Calculated properties

Q: What does r2SCAN with HSE06 band edges give for a lead atom occupying a silicon lattice site in hafnium silicate (HfSiO4) (I4_1/amd) (Δμ_i = 0 for all elements, relative to the elemental phases) (remark: not converged with the cell's size; not checked against measurements)?
A: The formation energy with the Fermi level at midgap is 9.56 eV and the defect charge state q (E_F at midgap) is 0.00 e.

Q: What does r²SCAN give for Cr-segregated Ru(0001)/3C-SiC(111) coincidence interface, Si-terminated (ground-state solute site, one solute per 0.76 nm² of interface, lattice-matched at 4:3 surface cells with a 30° twist, SiC strained by 1.4% and 1.4%) (remark: an idealized interface, with no sites tried inside the SiC)?
A: The shortest Cr-C distance from the solute is 2.46 angstrom, the shortest Cr-Ru distance from the solute is 2.67 angstrom, the shortest Cr-Si distance from the solute is 2.73 angstrom, the q_Bader of the Cr solute is 0.91 e, the magnetic moment of the Cr solute (Hirshfeld) is 2.63 μ_B and the V_Vor(Cr solute) is 14.3 Å3.

Task: estimate the rev-vdW-DF2 result for the band of the O-H stretch of hydrogen-bonded OH bonded to two Hf (the higher in wavenumber of 2 such; one mode per cell) at the reacting site after the step N-H* + HfCl4 → N-HfCl3* + HCl on aminated monoclinic HfO2(001) with 3.8 bridging NH2 and 3.8 bridging OH per nm² (simulation cell of 1.1 nm²) (remark: not checked against measurements; the product may have lower forms).
Answer: I_IR per cell (E ⊥ surface) 0.7 km/mol

Q: What does RPBE on rescaled r2SCAN geometries give for a single O atom inserted into amorphous Ni60Nb40 (in one cell, at the most stable site, with nearby atoms Ni 2.03, Nb 2.07, Nb 2.14, Nb 2.15, Nb 2.15 Å away, without zero-point energy) (remark: not checked against measurements; a learned potential made the glass)?
A: The ΔE_sol per atom from triplet O2(g) at the lowest-energy site is -2.70 eV.